Simulation summary

LAK on r2SCAN geometries gives an O atom (neighbours Ga at 1.84 Å (which has 4 O), Zn at 2.03 Å (4 O), Ga at 2.11 Å (6 O), Zn at 2.26 Å (5 O); 2.31 Å from the defect) at interstitial H (charge 0; as H on metal; nearest metals Zn at 1.8 Å, Ga at 2.5 Å, Ga at 2.6 Å, Ga at 2.8 Å and Zn at 2.9 Å) in InGaZnO4 in the amorphous state (remark: a learned potential made the glass; the structure isn't a minimum in HSE06; this form is never the stable one in HSE06) an A_iso(¹⁷O) of -39.2 MHz, an oxygen-17 principal hyperfine parameter A of smallest magnitude of -16.8 MHz, a ¹⁷O hyperfine principal value (intermediate in magnitude) of -17.0 MHz and a ¹⁷O HFC tensor principal value of greatest magnitude of -83.9 MHz.

LC-ωPBE-D3(BJ)/SMD//B3LYP-D4 predicts that the aqueous cleavage of the Si-O bond of Si(NH2)2(OH)-OSiH3 (a cluster model of silicon oxynitride) by water (3 further explicit waters, in pure water, associative path) (remark: this method missed its lab check; probably overstates the barrier, as another protonated group would leave first) has a Gibbs energy of activation at 25 °C taken as the largest increase from the reactants or any preceding minimum on or off the reaction path of 72.0 kJ/mol and a log10 of the Eyring rate constant per bond (s⁻¹) in pure water at 25 °C of 0.2.

hybrid DFT (HSE06) gives substitutional F on the N site in gallium nitride (net spin 0 μB at charge +2 and 1 μB at charge +1) (remark: one charge is never the lowest (negative U)) a mass-weighted lattice relaxation ΔQ between the +2 and +1 charge states of 3.25 amu^½ Å and a largest atom displacement on changing charge state, +2/+1 of 0.63 Å.

r2SCAN on HSE06 geometries gives a complex of an As substitutional and a vacancy in cubic carbon (No. 227) (charge +1, spin 1, about D3d symmetry, nucleus: C with 4 C at 1.51 to 1.56 Å, 1.51 Å from the atom with the most spin, mean of 12 alike) a Voronoi spin population of the atom of 0.010 electrons.

DFT (r2SCAN) gives w-ZnO:Ca with Ca at 25% of cation sites ((0001) film at 0% biaxial strain, one quasi-random Zn36Ca12O48 cell) (remark: the same calculation in HSE06 missed its lab check) a calculated energy band gap (counting any defect levels) of 1.9 eV.

DFT (PBEsol) predicts that w-AlN:Sc with Sc at 16.7% of cation sites ((0001) film at -3% biaxial strain, one quasi-random Al40Sc8N48 cell) (remark: not checked against measurements) has an ε_11^S (static, ⊥ c) of 8.86 and a clamped static relative permittivity along the c axis of 10.50.

hybrid DFT (HSE06) gives Gd,Ga-codoped polar orthorhombic (Pca2_1) ZrO2 with Gd on 6.25% and Ga on 6.25% of the cation sites and compensating vacancies on 3.12% of the O sites (stress-free, one quasi-random Zr28Gd2Ga2O62 cell) (remark: not checked against measurements; 4f levels left out) a calculated energy band gap (counting any defect levels) of 5.2 eV.

scalar-relativistic ωB97M-V gives an isolated system of two neutral copper atoms (lowest electronic state found, relative to the separate atoms) (remark: not checked against measurements) an interaction potential at an internuclear distance of 0.25 Å of 8795.6 eV, an interaction potential at an internuclear distance of 0.3 Å of 5707.5 eV, an interaction potential at an internuclear distance of 0.35 Å of 3907.7 eV, an interaction potential at an internuclear distance of 0.4 Å of 2627.4 eV, an interaction potential at an internuclear distance of 0.45 Å of 1801.5 eV and an interaction potential at an internuclear distance of 0.5 Å of 1270.6 eV.

harmonic transition-state theory on rev-vdW-DF2 gives CH3CC* → CH2CC* + H* on the Si-terminated NiSi2(111) surface (remark: this method missed its lab check on barriers) a log10 of the forward rate coefficient in s⁻¹ at 200 °C of 0.7, a log10 of the forward rate coefficient in s⁻¹ at 300 °C of 2.7, a log10 of the forward rate coefficient in s⁻¹ at 400 °C of 4.1 and a log10 of the reverse rate coefficient in s⁻¹ per surface site at 300 °C, for unit coverages of the reacting species of 4.5.

hybrid DFT (HSE06) gives substitutional O on the Te site in zinc telluride (remark: spin-orbit coupling matters here, and is left out) a (0/2−) thermodynamic transition level above the valence band edge of 1.91 eV and a (0/2−) thermodynamic transition level below the conduction band edge of 0.42 eV.

DFT (LDA) predicts that Ga-doped monoclinic Hf0.5Zr0.5O2 (P21/c) with Ga on 12.5% of cation sites and charge-compensating vacancies on 3.12% of O sites (clamped to the polar phase's (001) plane at 0% biaxial strain, in its own lowest orientation, one quasi-random Hf14Zr14Ga4O62 cell) (remark: not checked against measurements) has a shortest lattice parameter of the pseudocubic cell of 4.975 Å, an intermediate edge length of the pseudocubic cell of 5.192 Å and a long-axis lattice parameter of the pseudocubic cell of 5.216 Å.

HSE06-D3(BJ)//r2SCAN+rVV10 gives the reaction Ba* + F* + SiI4(g) → BaI* + SiFI3(g) at a top Ba atom (originally bonded to 7 F) on BaF2(111) (1.48 nm² cell) (remark: not checked against measurements) a reaction energy ΔE for taking up the ligand of -1.02 eV.

DFT (r2SCAN) predicts that wurtzite GaN with Sc on 50% of the cation sites (stress-free, one quasi-random Ga24Sc24N48 cell, uniform polarization reversal through the layered hexagonal structure) (remark: not checked against measurements) has a ferroelectric switching energy barrier of 90.6 meV per formula unit and an energy of the switched state relative to the initial state, with the dopant sites unchanged of 1.7 meV per formula unit.

LAK on r2SCAN geometries predicts that P-doped 4H-SiC (P6₃mc, 0.781% of C sites substituted, 3.8×10²⁰ cm⁻³) (periodic array of neutral dopants, site beside 4 Si (quasi-cubic), at the undoped r2SCAN lattice, site symmetry 3m, no spin-orbit coupling) (remark: the same calculation in HSE06 missed its lab check; another form is close in energy, and other methods may prefer it) has a c-axis optical effective mass of the undoped host at the same electron density in the rigid-band approximation of 0.460 m₀ and an in-plane (⊥ c) electron optical mass for the rigid-band host at equal carrier concentration of 0.405 m₀.

scalar-relativistic MP2 gives a free pair of neutral potassium and ruthenium atoms (lowest electronic state found, relative to the separate atoms) (remark: not checked against measurements) an interaction potential at an internuclear distance of 2.4 Å of -0.340 eV and an interaction potential at an internuclear distance of 2.6 Å of -0.731 eV.

DFT (r2SCAN) predicts that an O atom (bonded to 2 In and 2 Zn at 2.01 to 2.22 Å) in a-InGaZnO (In:Ga:Zn = 1:1:4) (defect-free, quenched sample 1) (remark: such values missed their lab check; a learned potential made the glass) has a ¹⁷O quadrupole coupling C_Q (eQV_zz/h) of 2.13 MHz and an electric-field-gradient (EFG) asymmetry η of 0.48.

hybrid DFT (HSE06) gives a regular C-C bond with added H near the interface of SiO2 on the polar faces of 4H-SiC (model 4) (1.1 Å into the 4H-SiC from interface 1, the Si face, (0001), of 4H-SiC against SiO2) (remark: one site in one model; the passivant doesn't stay bonded at the defect; the defect moves or rebonds away from this site) a total spin magnetic moment (q = 0) of 1 μ_B, a H–C bond length, the shortest bond of the H atom, in charge state 0 of 1.106 Å, an IAO partial charge on H (charge state 0) of 0.20 e and a Hirshfeld spin moment of the C atom carrying the most spin, charge state 0 of 0.48 μ_B.

transition-state theory on rev-vdW-DF2//r2SCAN+rVV10 predicts that the reaction [C6H17N2Si]* + HfCp2Cl2 → Cl* + [C6H17N2Si]Hf(C5H5)2Cl* (HfCp2Cl2 = dichlorobis(cyclopentadienyl)hafnium) at a full inhibitor layer of bis(dimethylamino)dimethylsilane (bound by SiMe2(NMe2)2 → SiC6H17N2* + ½ H2; 1.9 per nm²) on pristine Ru(0001) (1.57 nm² cell, gas at 10 Pa) (remark: not checked against measurements; from a constrained structure, not a true saddle; the product can fall back, so it assumes a further step that takes 1 s; the true top may be higher; with estimated vibrations) has a common logarithm of the net per-site reaction rate in s⁻¹ at 150 °C, competition from other reactions ignored of -19.8, a common logarithm of the net per-site reaction rate in s⁻¹ at 250 °C, competition from other reactions ignored of -18.3 and a common logarithm of the net per-site reaction rate in s⁻¹ at 350 °C, competition from other reactions ignored of -17.7.

HSE06-D3//r2SCAN+rVV10 gives SiHCl3 adsorbed on Si0.5Ge0.5(100)-(2×1), with one H on each dimer atom (coverage 0.82 per nm², intact) (remark: not checked against measurements; one random arrangement of the alloy) an adsorption energy (negative if bound) of -0.48 eV.

HSE06 (relaxed in HSE06) predicts that an interstitial H2 molecule in amorphous In-Zn oxide (In:Zn = 1:5) (Fermi level at the conduction band minimum, against H2 gas) (remark: a learned potential made the glass; not checked against measurements) has a standard deviation of the formation energy across sites next to voids where H2 remains intact (q = 0) of 0.05 eV.

PBEsol on r2SCAN geometries gives Fe substituting for In at the (110) antiphase boundary in cubic indium arsenide (No. 216) (after sliding sideways from the ideal structure, charge 0) (remark: not checked against measurements; the reference site may not be converged) an E_seg at the site nearest the fault plane, negative for binding of 0.107 eV and a ΔE_seg (most favorable site near the fault, negative = segregation favored) of -0.029 eV.

r2SCAN on HSE06 geometries predicts that Cu on Zn's site next to a vacancy of Zn in wurtzite ZnO (P63mc) (charge 0, spin 3/2, about C1 symmetry, nucleus: O with 1 Cu at 1.94 Å and 3 Zn at 1.94 to 2.01 Å, 1.94 Å from the atom with the most spin) (remark: another electronic state than HSE06's; sensitive to the k-mesh; the sign means little, as η is near 1) has a nuclear quadrupole coupling constant of ¹⁷O of 1.11 MHz.

optB88-vdW//rev-vdW-DF2 predicts that the reaction Si2H6* → SiH3SiH2* + H* on Mo(110) precovered with 3.6 Br per nm² (1.12 nm² cell) (remark: the same calculation in rev-vdW-DF2 missed its lab check on clean surfaces' barriers; a reactant or product has no intact minimum; further bonds break past the saddle) has a transition-state energy referenced to the vapor-phase reactant of -3.43 eV.

r2SCAN with semicore states gives an O atom (bonded to 2 In and 2 Zn at 1.94 to 2.24 Å) in amorphous In-Zn oxide (In:Zn = 1:1) (defect-free, quenched sample 1) (remark: such values missed their lab check; a learned potential made the glass) a ¹⁷O quadrupole coupling C_Q (eQV_zz/h) of 1.80 MHz.